When Ta5Hg (P4/mmm, No. 123) is calculated with DFT (PBEsol) (remark: doubtful: the cell is unstable against strain in DFT), the elastic tensor component C11 is 282.1 GPa, the elastic tensor component C12 is 170.8 GPa, the elastic tensor component C13 is 129.8 GPa, the elastic tensor component C33 is 289.0 GPa and the elastic tensor component C44 is 34.71 GPa.
We ran PET-OMAD-S (machine-learned potential) on NaCaP (P4/nmm, No. 129) (remark: doubtful: the cell is unstable against strain in DFT) and found that its elastic tensor component C11 is 45.53 GPa, its elastic tensor component C12 is 1.51 GPa, its elastic tensor component C13 is 22.44 GPa, its elastic tensor component C33 is 43.86 GPa and its elastic tensor component C44 is -8.98 GPa.
We ran PET-MAD-S 1.6 (machine-learned potential) on RbBa2O6At (R-3, No. 148) and found that its elastic tensor component C11 is 96.52 GPa, its elastic tensor component C12 is 51.20 GPa, its elastic tensor component C13 is 35.07 GPa, its elastic tensor component C33 is 83.05 GPa and its elastic tensor component C44 is 5.85 GPa.
We ran PET-OMAD-S (machine-learned potential) on Au2SiSb (R-3m, No. 166) and found that its elastic tensor component C11 is 152.8 GPa, its elastic tensor component C12 is 93.72 GPa, its elastic tensor component C13 is 92.26 GPa, its elastic tensor component C33 is 127.0 GPa and its elastic tensor component C44 is 37.47 GPa.
We ran PET-OMAD-S (machine-learned potential) on Zr4PtCu (I422, No. 97) and found that its elastic tensor component C11 is 147.2 GPa, its elastic tensor component C12 is 122.7 GPa, its elastic tensor component C13 is 96.16 GPa, its elastic tensor component C33 is 167.6 GPa and its elastic tensor component C44 is 30.73 GPa.
We ran PET-MAD-S 1.6 (machine-learned potential) on ordered In0.5Ga0.5Sn (P4/mmm, No. 123) and found that its elastic tensor component C11 is 56.26 GPa, its elastic tensor component C12 is 41.32 GPa, its elastic tensor component C13 is 41.60 GPa, its elastic tensor component C33 is 50.55 GPa and its elastic tensor component C44 is 10.67 GPa.
We ran PET-OMat-S (machine-learned potential) on gadolinium nickelate (R-3c, No. 167) and found that its elastic tensor component C11 is 143.3 GPa, its elastic tensor component C12 is 235.0 GPa, its elastic tensor component C13 is 95.14 GPa, its elastic tensor component C33 is 244.8 GPa and its elastic tensor component C44 is 71.90 GPa.
When MoRuAu (I4mm, No. 107) is calculated with HSE12s (remark: doubtful: the cell is unstable against strain in DFT), the elastic tensor component C11 is 236.0 GPa, the elastic tensor component C12 is 336.8 GPa, the elastic tensor component C13 is 195.5 GPa, the elastic tensor component C33 is 251.7 GPa and the elastic tensor component C44 is 121.4 GPa.